Simulation summary

H/Si<sub>0.5</sub>Ge<sub>0.5</sub>(100)-(2×1) (1 H per dimer atom) + HCl (2.4 nm⁻²), recoil ejection of SiCl3 from the surface, kick along the outward normal to the group SiCl3 as a whole, which has 1 Si-Ge bond to the surface and whose Si lies 1.08 Å below the highest atom, 1.22 nm² cell at 0 K | r²SCAN molecular dynamics (remark: not checked against measurements) | outward translational energy of desorbed SiCl<sub>3</sub> (estimated, 3.928 eV recoil): 0.06 eV | outward translational energy of desorbed SiCl<sub>3</sub> (estimated, 4.144 eV recoil): 0.28 eV